Simulation summary

HSE06 gives Nb3C2 (space group P4/mbm, tetragonal) a computed electronic band gap of 0.0 eV.
r²SCAN predicts that a Mg-on-Sc substitution (MgSc) in ScZn2 (space group P-62m, hexagonal) (1 out of 9) has a substitution energy of 0.9 eV.
r²SCAN gives a thin (0001)-oriented layer of Mn2Ga2Si (~10 Å thick, indexed on the ordered crystal's axes) a density of electronic states g(E) within roughly 0.2 eV on either side of the Fermi level of 0.498 states/eV per atom, a spin polarisation near the Fermi level of -48.91 % and a maximum local spin moment of 3.409 μ_B.
r²SCAN+D3(BJ)-ATM predicts that VRu4Ge3 (space group I4/mmm, tetragonal) has a density of electronic states g(E) within roughly 0.2 eV on either side of the Fermi level of 0.300 states/eV per atom and a maximum local spin moment of 1.008 μ_B.
rVV10 gives a Fe-on-W substitution (Fe(W)) (site 1 of 2) in W2MoVTe8 (space group Pmm2, orthorhombic) (1 out of 4) a density of electronic states g(E) within roughly 0.4 eV on either side of the Fermi level of 0.300 states/eV per atom, a total spin moment ms of the cell of 0.010 μ_B and a maximum local spin moment of 0.903 μ_B.
HSE06 gives an In-on-Sn substitution (InSn) in TlHSnF6 (space group P1, triclinic) (1 out of 4) (remark: doubtful: it includes the strain energy of another functional's geometry) a substitution energy of 1.8 eV.
r²SCAN gives Zr2ZnIn (space group Pmmm, orthorhombic) a lattice constant a of 3.137 Å, a unit-cell parameter b of 4.139 Å, a cell parameter along the c axis of 6.217 Å, a mass density of 7.459 g cm⁻³, an average nearest-neighbor distance of 2.999 Å and a shortest interatomic contact of 2.971 Å.
r²SCAN predicts that a Ca4La(11-20) slab (space group R-3m, rhombohedral) (thickness t = 7.6 Å) has an average nearest-neighbor distance of 3.669 Å, a film thickness measured between the outermost atomic centers of 5.780 Å and a shortest interatomic contact of 3.090 Å.
HSE06 predicts that a Sn-on-Zr substitution (SnZr) (6-fold site) in Zr3AlN2 (space group P63/mmc, hexagonal) (1 out of 24) (remark: doubtful: the cell's symmetry or starting geometry may have kept it from a lower structure) has a substitution energy of 7.7 eV.
HSE06 predicts that Li2PtF6 (space group P42/mnm) has a computed widest gap in the density of states around EF of 4.772 eV and a computed gap between the highest occupied and lowest unoccupied levels of 4.772 eV.
SOGGA predicts that SrTiF6 (space group R-3m, rhombohedral) (remark: doubtful: it includes the strain energy of another functional's geometry) has a formation enthalpy of -3.6 eV per atom.
r²SCAN gives In2GaAl3N6 (space group Pm) a formation enthalpy of -0.9 eV per atom.
LDA gives a Sc6CN2(100) slab (space group C2/m, monoclinic) (thickness t = 6.9 Å) a computed electronic band gap of 0.0 eV.
r²SCAN predicts that SrMnNiAs2 (space group I-4m2, tetragonal) has a density of electronic states g(E) within roughly 0.2 eV on either side of the Fermi level of 0.453 states/eV per atom, a spin polarisation near the Fermi level of 59.88 % and a maximum local spin moment of 3.472 μ_B.
r²SCAN+D4 predicts that an In3AsSb2(100) slab (space group C2/m, monoclinic) (thickness t = 9.1 Å) has an E_vac − EF of 4.4 eV.
r²SCAN gives a Pt4NiAu(101) slab (space group P4/mmm, tetragonal) (thickness t = 10.7 Å) a magnetic moment per atom of 0.3 Bohr magnetons per atom.
rev-vdW-DF2 predicts that an Au3CuIn2Sn6(10-10) slab (space group P-3m1, trigonal) (thickness t = 7.6 Å) (remark: doubtful: it includes the strain energy of another functional's geometry) has a surface energy of 0.5 J/m².
HSE06 gives a RbScTe2(11-20) slab (space group P63/mmc, hexagonal) (thickness t = 6.4 Å) an ionization potential (IP) of 4.4 eV.
BLYP predicts that Sc2Al3InTe8 (space group C2/m, monoclinic) (remark: doubtful: it includes the strain energy of another functional's geometry) has a formation enthalpy of -0.7 eV per atom.
optPBE-vdW gives ScMn4Al8 (space group C2/m, monoclinic) a density of electronic states g(E) within roughly 0.4 eV on either side of the Fermi level of 0.702 states/eV per atom.
r²SCAN+SOC predicts that a K-on-Sr substitution (KSr) in SrLa2SnO6 (space group R-3, rhombohedral) (1 out of 4) has a substitution energy of 5.0 eV.
LAK predicts that a Ge3Si(010) slab (space group P21/m, monoclinic) (H-passivated thin film, t = 11.8 Å) has an ionization potential (IP) of 4.6 eV.
r²SCAN gives the neutral Ba vacancy (VBa) (next to 1 Ge and 3 Si) in Ba4SiGe (space group R-3m, rhombohedral) (24-atom simulation cell) (remark: doubtful: the moment doesn't fit the electron count, so bands are partly filled on this k-mesh) a total spin moment ms of the cell of 0.662 μ_B and a maximum local spin moment of 0.072 μ_B.
r²SCAN predicts that ZrPdIn2 (space group P4/mmm, tetragonal) has a lattice constant a of 3.226 Å and a cell parameter along the c axis of 7.555 Å.
r²SCAN predicts that a Cd3HgS3Se(010) slab (space group Cm, monoclinic) (thickness t = 10.4 Å) has an ionization potential (IP) of 6.1 eV.
r²SCAN predicts that a TiV2C2(010) slab (space group Immm, orthorhombic) (thickness t = 8.0 Å) has a surface energy of 2.3 J/m².
CAM-B3LYP predicts that a K-on-Bi substitution (KBi) in Bi2Si3O9 (space group P63/m, hexagonal) (1 out of 4) has a computed gap between the highest occupied and lowest unoccupied levels of 5.163 eV.
r²SCAN predicts that Au substituting for Sn in ilmenite CdSnO3 (space group R-3) (1 in 8) has a lattice constant a of 5.484 Å, a cell parameter along the c axis of 15.02 Å, a mean dopant–neighbour distance over the 6 closest atoms of 2.114 Å and a relative variation of the volume per atom of 0.193 %.
HSE06 predicts that a Ca3Pd2Ag(110) slab (space group P4/mmm, tetragonal) (thickness t = 7.5 Å) has a computed electronic band gap of 0.0 eV.
HSE06 predicts that a LiCrSe2(11-20) slab (space group R-3m, rhombohedral) (thickness t = 14.6 Å) has a magnetic moment per atom of 0.8 Bohr magnetons per atom.
HSE06 predicts that neutral Te on the Cd site (TeCd) (site 1 of 3) in Mg3Cd3S2Te4 (space group P1, triclinic) (36-atom simulation cell) has a computed widest gap in the density of states around EF of 1.647 eV and a computed gap between the highest occupied and lowest unoccupied levels of 1.647 eV.
r²SCAN gives Cs4HCl2Br (space group P2/m, monoclinic) a lattice constant a of 8.564 Å, a unit-cell parameter b of 4.948 Å and a cell parameter along the c axis of 8.582 Å.